Computed values

In12Cr (Im-3) by SevenNet-l3i5 (machine-learned potential) (remark: not the ground state) → polycrystalline longitudinal sound velocity 2.446 km s⁻¹, shear sound speed (polycrystalline) 0.548 km s⁻¹, Debye characteristic temperature from elastic data 63.36 K
PbAu7 (Fm-3m) by EAM (force field) → polycrystalline longitudinal sound velocity 2.940 km s⁻¹, shear sound speed (polycrystalline) 0.999 km s⁻¹, Debye characteristic temperature from elastic data 128.0 K